Calculated properties

Within optB88-vdW//rev-vdW-DF2, the formation of Al(N(CH₃)₂)2F* and RuF₄* from Al(N(CH₃)₂)2* and RuF₅* on the Al/Ru termination of RuAl(110) (remark: this method puts whole depositions too far uphill) is found to have a ΔE_r (each adsorbed species calculated separately) of -2.19 eV.
an isolated Mn adatom on Mg(0001) was studied in transition-state theory on PBEsol with r2SCAN+rVV10's prefactor (remark: the same calculation in r2SCAN+rVV10 missed its lab check on barriers; only a scale, as the barrier is under 3 kT), where its adatom hop rate per path along the easy diffusion direction at 25 °C equals 5.8e+11 s⁻¹, its adatom hop rate per path along the easy diffusion direction at 100 °C equals 7.1e+11 s⁻¹, its adatom hop rate per path along the easy diffusion direction at 250 °C equals 8.9e+11 s⁻¹ and its adatom hop rate per path along the easy diffusion direction at 400 °C equals 1e+12 s⁻¹.
One impact of a neutral 8 eV He atom on clean W(100) surface (0 K slab, normal-incidence trajectory whose line lies 1.29 Å and 1.64 Å from two W atoms at the top) was studied in r2SCAN molecular dynamics (remark: one trajectory, not a mean), where its end-of-run kinetic energy of the non-escaping atoms at t = 117 fs equals 0.19 eV, its change in potential energy ΔU at the end of the trajectory, t = 117 fs equals 0.48 eV and its energy dissipated by the damping representing the surrounding solid by the end of the 117 fs run equals 0.06 eV.
Within r2SCAN, an In atom (bonded to 5 O; 2.74 Å from the defect) at an O vacancy holding one H (charge +1; as H on metal; the missing O was bonded to 3 In and 1 Ga; nearest metals In at 2.0 Å, In at 2.4 Å, Ga at 2.5 Å, In at 2.6 Å and In at 2.8 Å) in a-In-Ga-O (cation ratio In:Ga = 3:1) (remark: such values missed their lab check, which had only other elements; a learned potential made the glass; includes a lasting rearrangement of the glass; the sign means little, as η is near 1) is found to have a ¹¹⁵In quadrupolar coupling constant C_Q of 152 MHz and a η_Q of 0.96.